Relaxed structures from a DFT study of Au on Sn's site in SnO2 (P42/mnm)

They can include metastable forms, forms that only their symmetry keeps from distorting, and reference structures, such as a clean host or a free molecule. Many lattices were held, and may come from another functional. Learned potentials proposed many of the starting structures, and made any amorphous part.

A supercell with the defect (1 Au, 80 O and 39 Sn atoms, net moment 1 μB), relaxed in HSE06:
120
Lattice="9.5191 -4.7596 -6.4013 -4.7596 -9.5191 6.4013 -9.5191 4.7596 -6.4013" pbc="T T T"
O 0.97 -0.968 -11.085
O 1.478 -3.336 -9.58
O -1.462 -1.456 -9.585
Sn 0.018 -0.019 -9.585
O -3.281 1.446 -9.615
O -3.844 -5.689 -8.007
O -0.93 -3.849 -7.995
O 3.843 -3.846 -7.994
Sn -2.385 -2.385 -7.998
Sn 2.385 -2.392 -7.987
O -3.84 -0.924 -8.002
O 0.931 -0.933 -7.979
O -5.681 0.931 -8.005
O -3.337 -8.092 -6.402
O -1.487 -6.249 -6.4
O 3.304 -6.217 -6.401
Sn -4.764 -4.765 -6.405
Sn -0.012 -4.773 -6.398
Sn 4.766 -4.76 -6.399
O -3.307 -3.309 -6.402
O 1.455 -3.315 -6.389
O 6.215 -3.299 -6.407
O -6.219 -1.456 -6.403
O -1.46 -1.462 -6.402
Sn -4.759 0.002 -6.406
Sn 0 0 -6.401
O -8.057 1.455 -6.394
O -3.305 1.464 -6.413
O -5.65 -8.631 -4.813
O -0.936 -8.603 -4.799
O 3.85 -8.581 -4.811
Sn -2.397 -7.157 -4.789
Sn -7.131 -7.148 -4.819
Sn 2.379 -7.139 -4.802
Sn 7.158 -7.125 -4.79
O -3.839 -5.688 -4.805
O 0.916 -5.685 -4.798
O 5.691 -5.678 -4.801
O -0.932 -3.85 -4.804
O -5.68 -3.838 -4.801
O 3.837 -3.836 -4.795
Sn -7.137 -2.38 -4.801
Sn -2.385 -2.384 -4.806
Sn 2.372 -2.381 -4.792
O -8.599 -0.925 -4.798
O -3.837 -0.922 -4.804
O 0.917 -0.919 -4.798
O -5.683 0.912 -4.805
Sn -7.126 2.366 -4.783
O -1.428 -11.002 -3.178
Sn -0.004 -9.521 -3.2
Sn 4.758 -9.514 -3.207
O -3.31 -8.053 -3.184
O 1.457 -8.062 -3.203
O 6.219 -8.061 -3.202
O -6.201 -6.233 -3.216
O -1.46 -6.219 -3.201
O 3.3 -6.215 -3.201
Sn -9.52 -4.761 -3.201
Sn -4.754 -4.759 -3.203
Sn -0.006 -4.76 -3.198
Sn 4.761 -4.758 -3.2
O -8.06 -3.304 -3.2
O -3.299 -3.301 -3.2
O 1.44 -3.286 -3.185
O -10.979 -1.458 -3.198
O -6.216 -1.457 -3.199
O -1.45 -1.466 -3.218
Sn -9.518 -0.005 -3.194
Sn -4.756 0.002 -3.201
O -3.331 1.482 -3.223
Sn 2.366 -11.885 -1.618
O 0.923 -10.432 -1.596
O -5.677 -8.601 -1.603
O -0.923 -8.597 -1.597
O 3.839 -8.594 -1.603
Sn -7.132 -7.138 -1.609
Sn -2.374 -7.135 -1.595
Sn 2.378 -7.14 -1.601
O -8.597 -5.684 -1.606
O -3.827 -5.669 -1.597
O 0.92 -5.681 -1.6
O -10.451 -3.842 -1.601
O -5.675 -3.834 -1.603
O -0.921 -3.832 -1.596
Sn -11.917 -2.394 -1.612
Sn -7.138 -2.38 -1.599
Sn -2.363 -2.362 -1.612
Sn 2.372 -2.372 -1.582
O -8.609 -0.938 -1.59
O -3.824 -0.917 -1.602
O 0.89 -0.889 -1.588
O -1.454 -10.983 0.012
O 3.297 -10.974 -0.007
Sn -0.001 -9.521 0.005
O -3.299 -8.058 0.001
O 1.459 -8.063 0.002
O -10.975 -6.221 0.006
O -6.215 -6.205 -0.012
O -1.452 -6.21 0.001
Sn -9.525 -4.759 -0.002
Sn 0.004 -4.754 0.004
Sn -4.748 -4.746 -0.003
O -8.064 -3.303 0
O -3.273 -3.271 -0.001
O -1.423 -1.427 0.001
Au -0.001 0 0
O 0.922 -10.45 1.604
O -5.691 -8.586 1.578
O -0.919 -8.596 1.601
Sn -7.144 -7.127 1.586
Sn -2.374 -7.134 1.597
O -8.603 -5.673 1.592
O -3.83 -5.671 1.594
O -0.915 -3.831 1.606
O -1.479 -10.964 3.214
Sn -4.778 -9.5 3.184
O -3.297 -8.064 3.184
O -6.238 -6.183 3.179
O -5.729 -8.551 4.684
